Simulation summary

Formula & System & Method & Shortest center-to-ligand Hf-C distance [Å] & Longest Hf–C distance from the central atom to a ligand [Å] & Hafnium–chlorine distance (centre to ligand) [Å] & Cl-Hf-Cl bond angle [deg] & min ∠(Cl–Hf–Cp) [deg] & Largest Cl–Hf–Cg angle (Cg = Cp ring centroid) [deg] \\
\hline
gaseous HfCp2Cl2 & name: dichlorobis(cyclopentadienyl)hafnium & ωB97X-D3(BJ) & 2.483 & 2.521 & 2.407 & 99 & 106 & 107 \\